Computed values

An isolated sheet of Br6CdV2 (C2/m) (1-layer) was studied in SevenNet-l3i5+D3(BJ) (machine-learned potential) (remark: not the ground state), where its formation energy equals -1.0 eV per atom.
a (101)-oriented Co2PdTi2 surface (P4/mbm) (9.3 Å thick film) was studied in DFT-r2SCAN, where its density of states within about 0.2 eV of the Fermi level equals 0.883 states/eV per atom.
a (100)-oriented Ag2MgS4Ti surface (I-4) (14.1 Å thick film) was studied in DFT-HSE06, where its electron affinity equals 4.3 eV.
Within PBEsol+DMFT, a substitutional Ta impurity at the Mo site (Ta(Mo)) in MoNi7 (Fm-3m) (substituted fraction x = 1/4) is found to have a largest lasting moment of a d shell in the paramagnet of 0.420 μB and a largest instantaneous moment of a d shell of 1.797 μB.